Simulation summary

tetragonal Cd1 Mg3 O4 (space group P-4m2, No. 115) by HSE06 => c33 142.2 GPa, c44 62.99 GPa, Voigt-Reuss-Hill Poisson ratio ν_VRH 0.350, polycrystalline longitudinal elastic wave velocity v_l 6.573 km/s, isotropic aggregate V_S 3.158 km/s, Debye temperature from elastic wave velocities 451.2 K
tetragonal Al3 Ca1 Ir2 (space group P4/mmm, No. 123) by HSE06 => c33 191.8 GPa, c44 89.17 GPa, Voigt-Reuss-Hill Poisson ratio ν_VRH 0.211, polycrystalline longitudinal elastic wave velocity v_l 5.417 km/s, isotropic aggregate V_S 3.277 km/s, Debye temperature from elastic wave velocities 424.7 K
trigonal S3 Se1 Ti1 W1 (space group P3m1, No. 156) by GFN1-xTB (tight binding) (remark: doubtful: it relaxed to a cell whose proportions differ from the given one's by over 8%) => c33 89.42 GPa, c44 3.74 GPa, Voigt-Reuss-Hill Poisson ratio ν_VRH 0.332
tetragonal Ag1 Ta2 (space group P4/nmm, No. 129) by GGA-PBEsol => c33 250.4 GPa, c44 71.39 GPa, Voigt-Reuss-Hill Poisson ratio ν_VRH 0.343, polycrystalline longitudinal elastic wave velocity v_l 4.272 km/s, isotropic aggregate V_S 2.088 km/s, Debye temperature from elastic wave velocities 270.1 K